Simulation summary

[SevenNet-0 (machine-learned potential)] ordered Sn0.3Ge0.4Si0.3 (Imm2, No. 44): minimum optical phonon frequency ω_min at the Γ point (imaginary modes negative) = 36.13 cm^-1
[PET-OMat-S (machine-learned potential)] PbAg2GeS3Se (P2_1, No. 4): minimum optical phonon frequency ω_min at the Γ point (imaginary modes negative) = 23.92 cm^-1